Computed values

* vapor-phase elimination of atomic Br from C<sub>2</sub>F<sub>3</sub>Br to give C<sub>2</sub>F<sub>3</sub>, parent molecule: bromotrifluoroethylene: PBE0-D3(BJ)//ωB97X-D3(BJ) (remark: not checked against measurements) energy required to break the bond at T = 0 K 3.47 eV
* As<sub>2</sub>Se<sub>3</sub> (C2/m), interstitial W (W<sub>i</sub>): G₀W₀@r2SCAN + r2SCAN+rVV10 relaxation energies (remark: a lower state may be missing; spin-orbit coupling matters here, and is left out; less sure for a partly filled d or f shell; not converged with the cell's size; not checked against measurements) (2+/0) transition level above the valence band 0.58 eV
* hydroxylated (-111)-oriented monoclinic HfO<sub>2</sub> bearing 2.3 terminal hydroxyls and 2.3 bridging hydroxyls (OH) per nm², etch step *Hf + *OH + HF(g) + NH3(g) → *Hf-F + H2O(g) + NH3(g) (HF turning OH into H2O, with NH3 as the proton's relay), simulation cell with a 1.31 nm² cross-section parallel to the surface: RPBE//r2SCAN+rVV10 (remark: not checked against measurements; no saddle was found; the barrier from the intact adsorbed state is unknown) overall activation barrier including product desorption (maximum energy increase from any state to a subsequent one) 0.89 eV
* amorphous Si3N4 with 4.3 NH2 and 4.3 NH per nm², reaction N-H* + WOCl4 → N-WCl4(OH)*, 1.16 nm² cell: r2SCAN+rVV10 (remark: not checked against measurements; its edge-sharing tetrahedra may be unusually reactive; one patch of a glass that a learned potential made; other bonds change too; the slab has a lower form) reaction energy from the separated reactants to the adsorbed products, with the surface annealed -1.55 eV
* 4H-SiC, O-H pair (O<sub>C</sub>–H<sub>i</sub>), most stable geometry for each charge state: DFT-r2SCAN (remark: not checked against measurements) ΔV<sub>rel</sub> (q = +1, E<sub>F</sub> = E<sub>V</sub>) 3.6 Å^3, charge-state +1 relaxation volume, Fermi level pinned to the conduction band edge 3.9 Å^3, rate of change of the formation energy with equibiaxial tensile strain in (001), charge +1, Fermi level at the top of the valence band -144 meV/%, rate of change of the formation energy with uniaxial-stress tensile strain along [100], q = +1, Fermi energy at the valence band edge, lowest value over orientations -155 meV/%, maximum strain derivative of the defect formation energy over orientations, uniaxial tension along [100], charge state +1, Fermi level at the VBM 4 meV/%
* the product complex of the gas-phase ligand exchange Rh(C2H4)2(acac) + BH3 → RhH(C2H4)2 + BH2OC(CH3)(CHC(CH3)(O)), singlet; acac: acetylacetonate: ωB97M-V//ωB97X-D3(BJ) (remark: not checked against measurements) enthalpy change from the free reactants at 298 K -119.1 kJ mol⁻¹
* wurtzite GaN with La on 25% of the cation sites, stress-free, one quasi-random Ga36La12N48 cell: HSE06 on r2SCAN+rVV10 geometries (remark: this method missed its lab check) computed bandgap (counting any defect levels) 2.36 eV
* Y<sub>2</sub>Si<sub>2</sub>O<sub>7</sub> (amorphous), reaction Si-O + H2O → Si-OH + H-O of one molecule with one Si-O bond, for one 1.57 Å Si–O bond chosen for a low-energy transition state, attacked Si bonded to 4 O, leaving O bonded to 1 Si and 1 Y with a bond angle of 139°: PBE0-D3(BJ) on r2SCAN+rVV10 geometries (remark: barely checked against measurements; a learned potential made the glass; other bonds change too; probably about 0.2 eV too low, to judge by coupled cluster on molecules; the search is unsure in glasses with a metal; the highest of 2 saddles; includes the molecule's move from another atom, where it may react more easily; the attacked bond doesn't fully break; a higher saddle may lie on the way) ΔE‡ relative to the molecule's lowest minimum beside the bond 0.94 eV